{"compound": "RbLi6VO6", "space_group": "R-3m, rhombohedral", "method": "DFT-r2SCAN", "maximum spin magnetic moment on a single atom [μB]": 0.000}
{"compound": "CsUAuS3", "space_group": "Cmcm", "method": "DFT-HSE06", "maximum spin magnetic moment on a single atom [μB]": 2.023}
{"compound": "Mn4AgC2As", "space_group": "P-6m2, hexagonal", "method": "PBEsol+SOC", "maximum spin magnetic moment on a single atom [μB]": 2.445, "largest single-atom μ_orb (magnitude) [μB]": 0.019}
{"compound": "Sr2LaRuO6", "space_group": "P4/mmm, tetragonal", "method": "DFT-PBEsol", "maximum spin magnetic moment on a single atom [μB]": 1.899}
{"compound": "Fe7Ir3PdNi3", "space_group": "P4mm", "method": "HISS", "remark": "doubtful: the run may have ended in a false, metastable or unconverged electronic or spin state", "maximum spin magnetic moment on a single atom [μB]": 3.478}
{"compound": "Ta2WVTe8", "space_group": "P3m1, trigonal", "system": "(0001) biaxial strain, ε∥ = +1.6%, ε⊥ = 0", "method": "r²SCAN+rVV10", "maximum spin magnetic moment on a single atom [μB]": 1.346, "average in-plane normal stress (+ tensile, − compressive) [GPa]": 2.124}
{"compound": "europium hydride chloride", "space_group": "P4/nmm, tetragonal", "system": "-1% axial strain in the [110] direction", "method": "PBE0", "maximum spin magnetic moment on a single atom [μB]": 6.812}
{"compound": "NiGa2S4", "space_group": "C2/m", "system": "-1.5% biaxial strain in the (001) plane", "method": "r²SCAN+D3(BJ)", "maximum spin magnetic moment on a single atom [μB]": 1.331}
{"compound": "rubidium manganese trichloride", "space_group": "P4/mbm, tetragonal", "system": "spiral magnetic structure, 120° turn angle", "observed": "RbMnCl3 (phase not stated): ordered moment 4.2 μB (for Mn, 4.2 K, from (102) magnetic line, neutron diffraction)", "method": "DFT-PBEsol", "maximum spin magnetic moment on a single atom [μB]": 4.403, "E − E(FM start) [meV per Mn atom]": -39.10}
{"compound": "K2PuCl6", "space_group": "P-3m1, trigonal", "method": "PBEsol+SOC", "maximum spin magnetic moment on a single atom [μB]": 3.828, "largest single-atom μ_orb (magnitude) [μB]": 3.122}
{"compound": "CrPt2In", "space_group": "P4/mmm, tetragonal", "system": "(001) biaxial strain, ε∥ = +2.4%, ε⊥ = 0", "method": "DFT (LDA)", "maximum spin magnetic moment on a single atom [μB]": 3.430}
{"compound": "CuCoVO4", "space_group": "Cmcm, orthorhombic", "method": "DFT-r2SCAN", "maximum spin magnetic moment on a single atom [μB]": 2.660}
{"compound": "CrHfF6", "space_group": "I4/mmm, tetragonal", "system": "opposite spins on successive (001) layers", "method": "SCAN+rVV10", "maximum spin magnetic moment on a single atom [μB]": 3.754}
{"compound": "cobalt oxyfluoride", "space_group": "P4_12_12, tetragonal", "system": "in the TiOF lattice", "method": "DFT-HSE06", "maximum spin magnetic moment on a single atom [μB]": 3.121}
{"compound": "Y5Mo2O12", "space_group": "C2/m, monoclinic", "method": "DFT-r2SCAN", "maximum spin magnetic moment on a single atom [μB]": 0.334}
{"compound": "iron(III) iodide", "space_group": "C2/m, monoclinic", "method": "optB86b-vdW", "maximum spin magnetic moment on a single atom [μB]": 3.457}